Calculated properties

With rev-vdW-DF2, we obtain for Mo/N-terminated β-Mo2N(001) with adsorbed Mo(NH)(PF3)2 a shortest bond from adsorbate Mo to surface N of 2.10 Å, a shortest bond from adsorbate Mo to surface Mo of 2.66 Å, a shortest bond from adsorbate P to surface Mo of 3.08 Å, a shortest bond from adsorbate F to surface Mo of 2.23 Å, a shortest bond from adsorbate N to surface Mo of 2.16 Å and a longest Mo-P bond length within the adsorbate of 2.38 Å.